Calculated properties

NaSmGeO4 in Pnma; r2SCAN (remark: without LO-TO splitting); maximum zone-center phonon frequency (no LO-TO splitting): 833 cm-1
triclinic Rb2U3O8(TeO3)2 in P-1; r2SCAN (remark: without LO-TO splitting); maximum zone-center phonon frequency (no LO-TO splitting): 840 cm-1
monoclinic NaH3Se2O6 (sodium trihydrogen selenite) in P2_1/c; r2SCAN (remark: has imaginary modes; without LO-TO splitting); maximum zone-center phonon frequency (no LO-TO splitting): 2848 cm-1
monoclinic ZrMo2O8 (zirconium molybdate) in C2/m; r2SCAN+rVV10 (remark: without LO-TO splitting); maximum zone-center phonon frequency (no LO-TO splitting): 992 cm-1
FeIn2Se4 in I-42m; r2SCAN+rVV10 (remark: without LO-TO splitting); maximum zone-center phonon frequency (no LO-TO splitting): 232 cm-1
La2CuN2F2 in I4/mmm; r2SCAN (remark: without LO-TO splitting); maximum zone-center phonon frequency (no LO-TO splitting): 500 cm-1
tetragonal Sr2Cu3O4Br2 in I4/mmm; r2SCAN (remark: without LO-TO splitting); maximum zone-center phonon frequency (no LO-TO splitting): 581 cm-1
perovskite calcium hafnate; r2SCAN (remark: without LO-TO splitting); maximum zone-center phonon frequency (no LO-TO splitting): 794 cm-1